First-principles data

| crystal | symmetry | method | result |
|---|---|---|---|
| orthorhombic Ni2 Si1 Y2 | #71 | DFT (r2SCAN) | volume 17.8 Å³/atom |
| orthorhombic Br1 Sc1 Te1 | #59 | hybrid DFT (HSE06) | computed Eg 1.29 eV |